DFT results

Task: estimate the r2SCAN+rVV10 result for IrNiCu₄Ag [Cm, No. 8] (remark: doubtful: it includes the strain energy of another functional's geometry).
Answer: ΔH_mix relative to IrNiCu₅ (Cm) and IrNiAg₅ (Cm) 51.76 meV per atom